Simulation summary

B1WC run on LuVAsO in Pmma, orthorhombic finished: calculated Eg = 1.1 eV
LDA (VWN) run on WCrNi in Imma, orthorhombic, (010) in-plane biaxial strain of +2% finished: calculated Eg = 0.0 eV
r2SCAN run on ordered Zn₀.₅Hg₀.₅S₀.₂₅Se₀.₇₅ in R3m, rhombohedral finished: calculated Eg = 0.2 eV
rVV10 run on C3H7PO2 in P-1 finished: calculated Eg = 4.0 eV
GW (G0W0 from r2SCAN) run on Ge3Si3N8 in C2 finished: calculated Eg = 5.0 eV
HSE06 run on HfCrRuAl in F4̄3m, cubic, collinear uudd ordering (remark: doubtful) finished: calculated Eg = 0.8 eV
HSE06 run on Fr2TeCl6 in Fm-3m, +2.4% biaxial strain in the (110) plane, other dimensions held finished: calculated Eg = 3.7 eV
optB88-vdW run on Cd2Mg6S5Te3 in P3m1, +1% biaxial strain in the (0001) plane, other dimensions held finished: calculated Eg = 0.7 eV